DFT results

Within HSE06 on r2SCAN+rVV10 geometries, Sc-doped monoclinic HfO2 (P21/c) with Sc on 6.25% of cation sites and charge-compensating vacancies on 1.56% of O sites (clamped to the polar phase's (111) plane at -1% biaxial strain, in its own lowest orientation, one quasi-random Hf30Sc2O63 cell) (remark: not checked against measurements; the monoclinic phase is strongly distorted) is found to have an offset of the highest occupied level from that of the polar Pca2_1 film, aligned at the anions of -0.10 eV and a ΔEC relative to the polar Pca21 film (aligned at the anions) of 0.24 eV.